Computed values

| compound | space group | functional | result |
|---|---|---|---|
| CuAuS | Cmcm | r²SCAN | magnitude of the Au quadrupole coupling constant 556 MHz; max. NQR freq. (Au) 279 MHz |
| NiIrF6 | P-31c | r2SCAN+U | magnitude of the Ir quadrupole coupling constant 871 MHz; max. NQR freq. (Ir) 436 MHz |
| Ca2Pd3AuAl4 | P-4m2 | r²SCAN | magnitude of the Au quadrupole coupling constant 206 MHz; max. NQR freq. (Au) 103 MHz |
| Zr2AuGa | P4/mmm | r²SCAN | magnitude of the Au quadrupole coupling constant 225 MHz; max. NQR freq. (Au) 112 MHz |
| MgIr2B2 | I4/mmm | r²SCAN | magnitude of the Ir quadrupole coupling constant 687 MHz; max. NQR freq. (Ir) 344 MHz |
| BaAu2 | I41/amd | r²SCAN | magnitude of the Au quadrupole coupling constant 432 MHz; max. NQR freq. (Au) 222 MHz |
| MnIrPdAl | I-4m2 | r²SCAN | magnitude of the Ir quadrupole coupling constant 220 MHz; max. NQR freq. (Ir) 110 MHz |
| ZrAuZn | Immm | r²SCAN | magnitude of the Au quadrupole coupling constant 358 MHz; max. NQR freq. (Au) 179 MHz |
| SrIr3Ge2 | P6/mmm | r²SCAN | magnitude of the Ir quadrupole coupling constant 201 MHz; max. NQR freq. (Ir) 102 MHz |
| CoAuTe4 | P2/m | r2SCAN+rVV10 | magnitude of the Au quadrupole coupling constant 327 MHz; max. NQR freq. (Au) 166 MHz |
| Y4RuIr2 | R-3m | r²SCAN | magnitude of the Ir quadrupole coupling constant 44.0 MHz; max. NQR freq. (Ir) 22.0 MHz |
| BaHgGeSe4 | Ama2 | r2SCAN+rVV10 | magnitude of the Hg quadrupole coupling constant 219 MHz; max. NQR freq. (Hg) 115 MHz |
| MgAu4Zn2 | I4/mmm | r²SCAN | magnitude of the Au quadrupole coupling constant 314 MHz; max. NQR freq. (Au) 174 MHz |
| TiIrPtGa | I-4m2 | r²SCAN | magnitude of the Ir quadrupole coupling constant 84.9 MHz; max. NQR freq. (Ir) 42.4 MHz; EFG tensor eigenvalue V_zz for Pt 4.58 ×10²¹ V/m²; asymmetry parameter η of the Pt EFG tensor 0.00 |
| GaOsO4 | I4_1md | r²SCAN | magnitude of the Os quadrupole coupling constant 207 MHz; max. NQR freq. (Os) 114 MHz |
| LaAuZn3 | Cmcm | r²SCAN | magnitude of the Au quadrupole coupling constant 187 MHz; max. NQR freq. (Au) 96.1 MHz |
| LuIrH3 | Cmcm | r²SCAN | magnitude of the Ir quadrupole coupling constant 420 MHz; max. NQR freq. (Ir) 210 MHz |
| Ni2IrZn | Cmmm | r²SCAN | magnitude of the Ir quadrupole coupling constant 32.2 MHz; max. NQR freq. (Ir) 17.3 MHz |
| MgHgSe2 | Pmn21 | r2SCAN+rVV10 | magnitude of the Hg quadrupole coupling constant 11.3 MHz; max. NQR freq. (Hg) 6.14 MHz |
| Sr2Pt3AuAs4 | P-4m2 | r²SCAN | magnitude of the Au quadrupole coupling constant 38.0 MHz; max. NQR freq. (Au) 19.0 MHz |
| CaLa2Ni2Pt7 | R-3m | r²SCAN | magnitude of the La quadrupole coupling constant 1.88 MHz; max. NQR freq. (La) 0.404 MHz |
| Ba2Ir2Ga | C2/c | r²SCAN | magnitude of the Ir quadrupole coupling constant 459 MHz; max. NQR freq. (Ir) 241 MHz |
| Mg3PdAu4 | P4/mmm | r²SCAN | magnitude of the Au quadrupole coupling constant 128 MHz; max. NQR freq. (Au) 64.1 MHz |
| NiPd8Cu2 | C2/m | r²SCAN | magnitude of the Cu quadrupole coupling constant 3.49 MHz; max. NQR freq. (Cu) 1.85 MHz |
| Ba2Pd6AuGe | C2/m | r²SCAN | magnitude of the Au quadrupole coupling constant 495 MHz; max. NQR freq. (Au) 250 MHz |
| YAgHg2F8 | I422 | r²SCAN | magnitude of the Hg quadrupole coupling constant 170 MHz; max. NQR freq. (Hg) 89.0 MHz |
| CeIBr | P6_3/mmc | r2SCAN+rVV10 | magnitude of the Br quadrupole coupling constant 7.02 MHz; max. NQR freq. (Br) 3.51 MHz |
| Yb2CuOsO6 | C2/m | r2SCAN+U | magnitude of the Os quadrupole coupling constant 272 MHz; max. NQR freq. (Os) 140 MHz |
| SrIrPdGe2 | P4/nmm | r²SCAN | magnitude of the Ir quadrupole coupling constant 68.4 MHz; max. NQR freq. (Ir) 34.2 MHz |
| sodium hexafluoroiridate(IV) | P4_2/mnm | r²SCAN | magnitude of the Ir quadrupole coupling constant 846 MHz; max. NQR freq. (Ir) 424 MHz |
| TiRhPdAu | Pmmm | r²SCAN | magnitude of the Au quadrupole coupling constant 122 MHz; max. NQR freq. (Au) 69.0 MHz |
| KNa3Au2As2 | Pm | r²SCAN | magnitude of the Au quadrupole coupling constant 622 MHz; max. NQR freq. (Au) 321 MHz |